Calculated properties

Formula & Space group & Method & Total magnetic moment per atom [Bohr magnetons per atom] \\
\hline
Sc5Al4 & P63/mcm & PBEsol & 0.00 \\
monoclinic Bi4Rb2Se7 & P21/m, monoclinic & r2SCAN+rVV10 & 0.00 \\
monoclinic Ca2AsTe & C2/m, monoclinic & r2SCAN & 0.00 \\
orthorhombic Pd4Sr3As4 & Immm, orthorhombic & r2SCAN & 0.00 \\
tetragonal Ga6HfY & P4/mmm, tetragonal & rev-vdW-DF2 & 0.00 \\
tetragonal SnFeMg30O32 & P4/mmm, tetragonal & r2SCAN+U & 0.00 \\
monoclinic HgPb2O2Cl2 & C2/m, monoclinic & HSEsol & 0.00 \\
CuMnVO4 & Cmcm & HSE06 & 0.00 \\
cubic Re6La4O19 & I23, cubic & r2SCAN & 0.00 \\
BaY2Se4 & Pnma & r2SCAN+rVV10 & 0.00 \\
Li2MgCl4 & Imma & HSE06 & 0.00 \\
cubic Zr8C4N3 & P4332, cubic & r2SCAN+rVV10 & 0.00 \\
monoclinic Y2BaSi3O10 & P21/m, monoclinic & r2SCAN & 0.00 \\
monoclinic Fe3CaSi4O12 & P21, monoclinic & r2SCAN+U & 0.00 \\
pyrophanite (manganese titanate) & R-3, rhombohedral & r2SCAN+U & 0.00 \\
tetragonal ThY4N4 & I4/m, tetragonal & r2SCAN & 0.00 \\